1. tetragonal LaNiGeN (P4/nmm, #129), (100) surface, 3.8 Å film: DFT (r2SCAN) WF 2.9 eV
2. rhombohedral Sc-Hf-Al compound Sc₄HfAl₂ (R3̄m, #166), (101̄1) surface, 8.2 Å film: DFT (r2SCAN) WF 2.9 eV
3. tetragonal Ag-Cu-Zn compound AgCu₂Zn₃ (P4/mmm, #123), (110) surface, 8.0 Å film: DFT (r2SCAN) WF 4.6 eV
4. tetragonal Sr-Rh-Ni-Ga compound SrRhNiGa₂ (I4̄m2, #119), (100) surface, 4.1 Å film: vdW-DF3-opt2 WF 3.7 eV